Calculated properties

[DFT-PBEsol] InGa3SbAs3 in P3m1, #156: ΔH_f = -0.2 eV per atom
[RPA@r2SCAN] Cr2NbWN4 in P3m1: ΔH_f = -0.4 eV per atom
[DFT (r2SCAN)] AgAlPbSe4 in I-4, #82: ΔH_f = -0.5 eV per atom
[DFT-PBEsol] Ti2Pt6B in Fm-3m: ΔH_f = -0.6 eV per atom
[MACE-MPA-0 (machine-learned potential)] Ta7Cr in I4/mmm, #139: ΔH_f = 0.0 eV per atom
[DFT-PBEsol] Pb6CdSnTe8 in P2/m, #10: ΔH_f = -0.3 eV per atom
[RPA@r2SCAN] MoCo2Cu in I4/mmm, #139 (remark: doubtful: it includes the strain energy of another functional's geometry): ΔH_f = 0.1 eV per atom
[PET-MAD-S 1.6 (machine-learned potential)] GaAlNAs in P3m1: ΔH_f = -0.4 eV per atom